Formula & Case & Functional & Remark & Result \\
\hline
Mo (110), bare & reaction SiMe2(nOct)(NMe2) → C12H28NSi* + H* (by C-H scission; SiMe2(nOct)(NMe2) = (dimethylamino)dimethyl(octyl)silane), 1.54 nm² cell & optB88-vdW//r2SCAN+rVV10 & r2SCAN+rVV10 missed its lab check on barriers; crowded by its periodic images & activation barrier (from the adsorbed state) 0.56 eV; transition-state energy (relative to the separated reactants) -1.44 eV \\
SiHCl3 adsorbed on Si(100)-(2×1), with one OH and one H on each dimer, and every OH on the same side of the row & coverage 0.85 per nm², reacted: split into SiOH2Cl2 (with OH from the surface, unbound) and Cl (on Si), 1 Si-Cl bond opened & HSE06-D3//r2SCAN+rVV10 & not checked against measurements; other products may be lower & reactive adsorption energy from the gas (negative if exothermic) -0.97 eV \\
polar o-ZrO₂ with 6.25% of the cations replaced by In and 1.56% of the O sites left vacant as compensation & stress-free, one quasi-random Zr30In2O63 cell, lowest unconstrained path found for polarization reversal in 32 formula units & GGA-PBEsol & not checked against measurements & switching barrier 28.7 meV per formula unit \\
oxidative addition Pt(PF₃)₃(g) + HCl(g) → PtHCl(PF₃)₃(g) & - & transition-state theory with Eckart tunneling on PBE0-D3(BJ)//ωB97X-D3(BJ) & the same calculation in ωB97M-V missed its lab check on rates; may be far slower at low pressure & log10 of the rate constant in cm³ molecule⁻¹ s⁻¹ (100 °C, high-pressure limit) -19.7; log10 of the rate constant in cm³ molecule⁻¹ s⁻¹ (200 °C, high-pressure limit) -18.4; log10 of the rate constant in cm³ molecule⁻¹ s⁻¹ (300 °C, high-pressure limit) -17.5; log10 of the rate constant in cm³ molecule⁻¹ s⁻¹ (400 °C, high-pressure limit) -16.9 \\